BLYP gives the (101) surface of CuO [P42/mmc] (10.1 Å film) a calculated bandgap energy of 0.00 eV.